Simulation summary

Q: What does DFT-HSE06 give for wurtzite AlN with Mg on 12.5% of the cation sites and Hf on 12.5% of the cation sites (stress-free, one quasi-random Al36Mg6Hf6N48 cell)?
A: The ε11^S (static, ⊥ c) is 8.54 and the ε33^S (static) is 12.10.

Task: estimate the DFT-r2SCAN result for the Al vacancy on the Al termination of C15-phase Al2Lu(111) (ideal bulk truncation, energetically most favorable termination) (remark: not checked against measurements).
Answer: effective formation energy (stoichiometric bulk reference, 300 °C) 1.04 eV

Q: What does DD-PBE0 on HSE06 geometries give for copper at an interstitial site in monoclinic hafnium dioxide (charge +2, spin 1/2, about Ci symmetry, nucleus: Hf with 7 O at 2.03 to 2.25 Å, 3.78 Å from the atom with the most spin, mean of 2 alike)?
A: The spin-up minus spin-down electron count in the atom's Voronoi cell is 0.002 electrons.

Q: What does DFT-r2SCAN give for fluorine at an interstitial site in α-beryllium monoxide (in the lowest-energy configuration along its migration path) (remark: a rival form or path lies close; not checked against measurements)?
A: The minimum eigenvalue of the elastic dipole tensor P(q = -1), electron chemical potential at the VBM (positive for a defect that expands the host) is 16.9 eV, the intermediate principal component of the defect elastic dipole in charge state -1, Fermi energy at the valence-band maximum, positive for a defect that expands the host is 19.7 eV and the largest eigenvalue of the defect force-dipole tensor at charge -1, with the Fermi level at the valence band edge (positive when the defect expands the lattice) is 19.7 eV.

Q: What does PBE0-D3(BJ)/SMD//B3LYP-D4 give for the aqueous cleavage of the Si-N bond of Si(OH)3-NHSiH3 (a cluster model of silicon nitride) by acid hydrolysis with H3O⁺ (3 further explicit waters, etchant at 1 mol/L, associative path) (remark: this method missed its lab check; ωB97M-V's Si-N barriers are far below those from measured etch rates)?
A: The Gibbs free energy barrier at 25 °C (largest rise from the reactants or any preceding minimum) is 43.1 kJ mol⁻¹ and the base-10 logarithm of the per-bond Eyring rate in s⁻¹ at 25 °C and an etchant concentration of 1 mol L⁻¹ is 5.2.

Task: estimate the r²SCAN ΔSCF result for yttrium replacing titanium neighboring hydrogen at an interstitial site in anatase titanium(IV) oxide (#141) (charge 0, atom: O with 1 H at 0.97 Å, 2 Ti at 2.15 to 2.16 Å and 1 Y at 2.29 Å, 1.0 Å from the defect) (remark: such values missed their lab check).
Answer: O 1s binding energy shift with respect to the pristine bulk 1.47 eV, O 1s BE shift due to initial-state effects, relative to the perfect lattice 0.39 eV and final-state contribution to the O 1s core-level shift relative to the perfect crystal 1.08 eV

Task: estimate the one-shot HSE06 on r²SCAN+rVV10 orbitals and geometries result for a free-standing (100) film of 8 cation layers cut from tetragonal (P42/nmc) ZrO2 (indexed on a 3.6 × 3.6 × 5.2 Å cell, with 2 × (O replaced by 2 F) on each face per 37 Å² cell) (remark: not checked against measurements; rough, as the bare film leaves this phase).
Answer: substitution energy per O replaced with 2 F, relative to the clean slab, with HF as reactant and H2O as by-product (negative if exothermic) -1.924 eV

Task: estimate the PBEsol ΔSCF on r²SCAN+rVV10 geometries result for a C atom (in C5H13OSi; bonded to 3 H and C; one of 2 alike) of the adsorbed product of the step O-SiMe2(NMe2)* + iPrOH → O-SiMe2(OiPr)* + HNMe2 (earlier: SiMe2(NMe2)2 binds at O-H and loses NMe2 as HNMe2) on hydroxylated α-cristobalite SiO2(101) (single silanols, 4.9 OH/nm²) (at a coverage of 0.61/nm²) (remark: its lab check passed, but had no case like this; the product may have lower forms).
Answer: binding energy Eb of the carbon 1s level with respect to the vacuum level of the surface without adsorbates (calibrated to one measured line) 290.49 eV

Q: What does ωB97X-D3(BJ) give for gaseous PtMe2(cod)⁺ (doublet, cation of: (1,5-cyclooctadiene)dimethylplatinum)?
A: The zero-point energy is 7.014 eV.

Q: What does PBE0-D3(BJ) give for the gas-phase reaction AlH2(dmap) → AlH2(CH3NCH2CH(CH3)O) + CH3 (dmap: 1-dimethylamino-2-propoxide) (remark: not checked against measurements)?
A: The reaction enthalpy ΔrH at T = 298 K is 310.0 kJ mol⁻¹ and the ΔS_rxn (298 K, 1 bar) is 188 J/(mol K).

Q: What does DFT-r2SCAN give for oxygen vacancy (V_O) in amorphous indium gallium zinc oxide with In:Ga:Zn = 5:1:3 (remark: a learned potential made the glass; not checked against measurements)?
A: The spread (σ) between samples of the long-range migration energy barrier from the most stable site, charge +2 is 0.22 eV.

Task: estimate the DFT-HSE06 result for amorphous gallium zinc oxide (Ga:Zn = 5:1 in atomic ratio) with interstitial hydrogen (number of atoms: 174, sample index: 2) (remark: a learned potential made the glass; the activation energy is too high, to judge by measurements).
Answer: activation energy for long-range migration out of the deepest trap site, charge +1 0.94 eV